First-principles data

crystal	symmetry	case	method	remark	result
trigonal Ni2Al3	No. 164	vacancy-mediated ruthenium diffusion, substitutional on the Al site, paired with an Al vacancy, chemical potentials limited by the elemental phases or spontaneous vacancy formation, competing compounds neglected	optB86b-vdW on r2SCAN geometries	the same calculation in r2SCAN missed its lab check; diffusion in real samples may be far faster	Ea for diffusion, equilibrium cv, Ni-rich 2.89 eV; Ea for diffusion, equilibrium cv, Al-rich 3.92 eV
cubic hafnium nitride	No. 225	vacancy-mediated calcium diffusion, substitutional on the Hf site, paired with a Hf vacancy, chemical potentials limited by the elemental phases or spontaneous vacancy formation, competing compounds neglected	optB86b-vdW on r2SCAN geometries	the same calculation in r2SCAN missed its lab check; diffusion in real samples may be far faster	Ea for diffusion, equilibrium cv, Hf-rich 6.42 eV; Ea for diffusion, equilibrium cv, N-rich 4.76 eV
orthorhombic titanium disilicide	No. 63	vacancy-mediated cadmium diffusion, replacing silicon, paired with a silicon vacancy, axes a < c < b, rich limits from the pure elements or spontaneous vacancy formation, competing compounds not considered	optB86b-vdW on r2SCAN geometries	the same calculation in r2SCAN missed its lab check; diffusion in real samples may be far faster	Ea for diffusion, equilibrium cv, Ti-rich 0.65 eV; Ea for diffusion, equilibrium cv, Si-rich 1.49 eV
cubic nickel monoaluminide	No. 221	vacancy-mediated rhenium diffusion, substitutional on the Al site, paired with an Al vacancy, chemical potentials limited by the elemental phases or spontaneous vacancy formation, competing compounds neglected	optB86b-vdW on r2SCAN geometries	the same calculation in r2SCAN missed its lab check; an upper bound; diffusion in real samples may be far faster	Ea for diffusion, equilibrium cv, Ni-rich 2.53 eV; Ea for diffusion, equilibrium cv, Al-rich 3.59 eV
hexagonal rhenium	No. 194	vacancy-mediated bismuth diffusion, occupying the Re lattice site, associated with a missing Re atom	optB86b-vdW on r2SCAN geometries	the same calculation in r2SCAN missed its lab check on differences between solutes	Q with thermal equilibrium vacancies 4.53 eV; activation energy of diffusion at a fixed vacancy concentration 1.20 eV
hexagonal niobium nitride	No. 187	vacancy-mediated zinc diffusion, substitutional on the Nb site, paired with a Nb vacancy, chemical potentials limited by the elemental phases or spontaneous vacancy formation, competing compounds neglected	r²SCAN	this method missed its lab check; diffusion in real samples may be far faster	Ea for diffusion, equilibrium cv, Nb-rich 5.45 eV; Ea for diffusion, equilibrium cv, N-rich 2.79 eV